IrTeBr (#156) was studied in vdW-DF2 (remark: doubtful), where its m_e* equals 1.02 mₑ.
GaAl4N5 (I4/m) was studied in r²SCAN, where its m_e* equals 0.47 mₑ.
Within TASK, Mg2Cd8S6TeSe3 (#6) (at 2 GPa) is found to have a m_e* of 0.22 mₑ.
Within r2SCAN+D3(BJ)-ATM, LuSF (#166) (+2.25% shear strain between [0001] and [11-20]) (remark: doubtful) is found to have a m_e* of 0.54 mₑ.
C6H4S4 (#14) was studied in r2SCAN+D3(BJ) (remark: doubtful), where its m_e* equals 1.33 mₑ.
Within rVV10, Ga3N2P (R32) (on the lattice of Ga3N2As) is found to have a m_e* of 0.21 mₑ.
Cs2InBiI6 (#146) (+2.25% shear strain between [1-100] and [0001]) was studied in optB88-vdW (remark: doubtful: the cells may differ in a second way, such as a distortion that only some of them made, so their differences needn't come from the stated change), where its m_e* equals 0.11 mₑ.
Within HSEsol, CaBeNH (P3m1) is found to have a m_e* of 0.58 mₑ.
Within r2SCAN+D3(BJ), Zr2N2BrI (#25) is found to have a m_e* of 0.47 mₑ.
HfTi2SiC4 (#156) was studied in r²SCAN, where its m_e* equals 0.68 mₑ.
C7H5BrO2 (P21) was studied in HSE06+D3(BJ), where its m_e* equals 3.80 mₑ.
Within GGA-PBEsol, Mg2C3 (#58) (at 6 GPa) is found to have a m_e* of 0.45 mₑ.
chalcopyrite CuAlS2 (#122) (+6.75% shear strain between [100] and [001]) was studied in HSE06, where its m_e* equals 0.24 mₑ. In experiments on unstrained CuAlS2 (I-42d), the electron mass is 0.12 m_e (single crystal, exciton reflectivity analysis).
As2S3 (#11) was studied in PBEsol+D3(BJ), where its m_e* equals 0.15 mₑ.
Ga3SbSe2Te4 (#6) was studied in rSCAN, where its m_e* equals 0.39 mₑ.
K3AsS4 (I-43m) (on the lattice of Rb3AsS4) was studied in MN12-SX, where its m_e* equals 0.40 mₑ.